crystal & case & functional & remark & result \\
\hline
amorphous HfO$_2$ surface with an OH density of 6.7 nm⁻² & reaction O-H* + Hf(NEtMe)4 → O-Hf(NEtMe)3* + HNEtMe (Hf(NEtMe)4 = tetrakis(ethylmethylamido)hafnium) at a full inhibitor layer of acetylacetone (enol) (bound by Hacac + OH* → C5H7O2* + H2O; 3.3 per nm²), less one molecule per cell,, in-plane cell area 1.19 nm², pressure of the gas 10 Pa & transition-state theory on HSE06-D3(BJ)//r2SCAN+rVV10 & not checked against measurements; one patch of a glass that a learned potential made; with estimated vibrations & common logarithm of the rate coefficient for the reverse process (per second) at 250 °C 12.8; log10 of the reaction probability per impingement at T = 250 °C -21.2 \\
TiN(100) (clean surface) & reaction MoO2Br2 → MoO2Br2* (between the inhibitors) at a full inhibitor layer of aniline (bound by aniline → C6H6N* + ½ H2; 4.5 per nm²), in-plane cell area 1.78 nm², pressure of the gas 10 Pa & transition-state theory on r2SCAN+rVV10 & not checked against measurements; from a constrained structure, not a true saddle; the top may be a constrained point on the way into the layer; with estimated vibrations & common logarithm of the rate coefficient for the reverse process (per second) at 400 °C -9.7; log10 of the reaction probability per impingement at T = 400 °C -9.4 \\